Calculated properties

Within r²SCAN, CsZnBiF6 (space group P312) is found to have a lowest Γ-point phonon frequency excluding acoustic modes (imaginary reported as negative) of -57.53 1/cm, an average electronic part of the relative permittivity of 2.208, a directionally averaged long-wavelength refractive index of 1.486 and an extraordinary minus ordinary refractive index of -0.081.

trigonal BaSi2 ((10-10) biaxial strain, ε = -1.5%) was studied in HSE06, where its lowest Γ-point phonon frequency excluding acoustic modes (imaginary reported as negative) equals 145.5 1/cm.

VTiSi (space group I4/mmm) was studied in MACE-MPA-0 (machine-learned potential), where its enthalpy of formation equals -0.4 eV per atom.

AgInSnSe4 (space group I-4) was studied in r²SCAN, where its density ρ equals 5.435 g cm⁻³, its nearest-neighbor distance averaged over all atoms equals 2.581 angstrom, its lattice parameter a equals 5.939 angstrom, its cell length c equals 11.39 angstrom and its average of the 3 shortest interatomic distances from the Se site equals 2.613 angstrom.